| Formula | Case | Functional | Remark | Result |
|---|---|---|---|---|
| [MoO4]²⁻(aq) + C4H6O5(aq) ⇌ [MoO2(C4H3O5)(OH)]²⁻(aq) + H2O | ligand, in any protonation state: L-malate | r²SCAN-D4/SMD//B3LYP-D4 with no outer waters | not checked against measurements, and ωB97M-V/SMD's mean absolute error on binding constants is 8.1 log units | log10 of the equilibrium constant at 25 °C 11.2 |
| gaseous CMe2 | name: dimethylcarbon | B2GP-PLYP-D3(BJ)//ωB97X-D3(BJ) | not checked against measurements; a ground state's spin is unsure | vertical ionization energy 8.21 eV; adiabatic ionization energy 7.43 eV |